[LDA] VPd6Au2 (#12): magnetic moment = 0.09 μ_B/atom
[r²SCAN] SrIrRh2Ga4 (#166): formation energy per atom = -0.61 eV atom⁻¹
[HISS] Cr3CoTe4Br4 (#1): harmonic mean of the directional hole effective masses = 0.528 mₑ, maximum local spin moment = 3.482 Bohr magnetons
[PBEsol] VCo5 (#65), (1 0 0) slab, 8.7 Å slab (remark: doubtful): surface energy = 3.14 J m⁻²
[r²SCAN] YTlP2Se6 (#4), neutral P on the Se site (site 6 of 6), 40-atom cell, chemical potentials of the pure elements: energy of formation = 2.10 eV
[r²SCAN] ordered GaAs0.4Sb0.6 (#8): avg. distance from As to its 4 NNs = 2.496 Å
[HSEsol+SOC] MgTaN2 (I41/amd), (101) surface, 7.7 Å film: theoretical band gap = 0.00 eV
[HSEsol+SOC] BaMg, slab model of the (101) surface, roughly 12 Å in thickness, outermost Ba sites occupied by Ca: work function φ = 2.97 eV
[PBEsol] LaYInGa (#216): bulk modulus K = 62 GPa
[r2SCAN+SOC] Ba5Al5P (#187): electronic DOS in a window of about ±0.4 eV centered on the Fermi energy = 0.373 states/eV per atom
[vdW-DF3-opt1] PtSe2, Ga replacing Pt in a sheet, 1 out of 12 (remark: doubtful: it includes the strain energy of another functional's geometry): energy of substitution = 0.40 eV
[r2SCAN+SOC] Ti4IrCu (P4/mmm), (110) surface, 8.5 Å film: surface energy = 2.17 J m⁻²
[PBEsol] MAX-phase V2GaC, Fe replacing vanadium, 1 out of 16: energy of substitution = 1.40 eV
[r²SCAN] BaPt2Zn4, (100) film, about 8 Å thick (on the ordered crystal's own axes), with Ga for the outermost Zn: theoretical band gap = 0.00 eV
[PBEsol] HfTiP (#157), neutral P vacancy (next to 3 Hf and 6 Ti), 27-atom cell, chemical potentials of the pure elements: energy of formation = 4.45 eV
[PBEsol] Pd5Sn (#12), In replacing Pd (site 3 of 3), 1 out of 30: energy of substitution = -0.53 eV